First-principles data

Q: What does ωB97M-V/SMD//B3LYP-D4 with no outer waters give for [PbCl4(H2O)]2- (solvent: water) (roughly square pyramidal, singlet)?
A: The lowest Wiberg index of any lead–chlorine bond is 0.27, the maximum Pb–Cl Wiberg bond index is 0.47 and the Pb–O(H2O) WBI is 0.21.